Simulation summary

Compound  System  Theory  Remark  Isotropic ³³S hyperfine coupling a [MHz]  Axial ³³S hyperfine coupling b (A∥ = a + 2b) [MHz]
baddeleyite-type hafnia  lutetium–sulfur defect pair (Lu_Hf–S_O), charge 0, spin 1/2, on the O site with 3 Hf at a mean 2.08 Å, about C1 symmetry, nucleus: S with 2 O at 2.35 to 2.57 Å, 3 Hf at 2.44 to 2.76 Å and 1 Lu at 2.89 Å, part of the defect and with the most spin  PBEsol on HSE06 geometries  this charge is never the stable one; the isotropic part lacks core polarization  27.3  53.7